Calculated properties

MACE-MPA-0 (machine-learned potential) gives MgZr3C (Pm-3m) a bulk elastic modulus of 113 GPa.
PET-OMat-S (machine-learned potential) gives PtZn2Al (P63/mmc) a bulk elastic modulus of 118 GPa.
PET-OMAD-S (machine-learned potential) gives Mo2SnPbO8 (P21) a bulk elastic modulus of 18 GPa.
PBEsol gives ZrCuAl2 (P4/mmm) a bulk elastic modulus of 120 GPa.
HSE06 predicts that CdNbPd2 (P4/mmm) has a bulk elastic modulus of 155 GPa.
GAM gives Mg2Cd4SeTe5 (P3m1) a bulk elastic modulus of 31 GPa.
SevenNet-0 (machine-learned potential) predicts that TiCrSi3C5 (P3m1) has a bulk elastic modulus of 180 GPa.
MACE-MPA-0 (machine-learned potential) gives ordered Sn0.25Ge0.5Si0.25O2 (P-4) a bulk elastic modulus of 28 GPa.
optPBE-vdW predicts that Ca2PtAuP2 (P-6m2) has a bulk elastic modulus of 79 GPa.
rVV10 predicts that HfMo3S5Te3 (P3m1) has a bulk elastic modulus of 46 GPa.
PBEsol predicts that MgScCu (Cmcm) has a bulk elastic modulus of 74 GPa.
SevenNet-0 (machine-learned potential) gives ZrCuAl (P-6m2) (remark: doubtful) a bulk elastic modulus of 115 GPa.
rev-vdW-DF2 predicts that PbGe2Te3 (Cm) has a bulk elastic modulus of 31 GPa.
PBEsol predicts that Ga3AlAs2Sb2 (Pmm2) has a bulk elastic modulus of 59 GPa.
rVV10 predicts that ordered SnSi0.5Ge0.5Se3 (P21) has a bulk elastic modulus of 25 GPa.
PBEsol gives NbV4W (F-43m) a bulk elastic modulus of 226 GPa.
HSE06 gives VMo3 (Fm-3m) a bulk elastic modulus of 272 GPa.
PBEsol predicts that BeO (P42/mnm) has a bulk elastic modulus of 204 GPa. Experiment gives BeO (P63mc) a bulk modulus of 224 GPa (room temperature or extrapolated to static limit).
r2SCAN predicts that ordered In0.25Ga0.5Al0.25Sb (I-4) has a bulk elastic modulus of 52 GPa.
PBEsol gives W2IrRu (Cmmm) a bulk elastic modulus of 347 GPa.
PBEsol gives Hf2MnRh (P4/mmm) a bulk elastic modulus of 192 GPa.
PET-OMat-S (machine-learned potential) gives AgMn2AlO4 (I-42m) (remark: not the ground state) a bulk elastic modulus of 109 GPa.
HSE06 gives NiAgIn4 (P4/mmm) a bulk elastic modulus of 67 GPa.
SevenNet-0 (machine-learned potential) predicts that WMo2AlC2 (P63/mmc) has a bulk elastic modulus of 163 GPa.